DFT results

Within optB86b-vdW, InBr in Cmcm is found to have an E<sub>f</sub> of -0.70 eV/atom. Measurements on InBr (Cmcm) find a formation enthalpy of -175 kJ/mol (TlI type).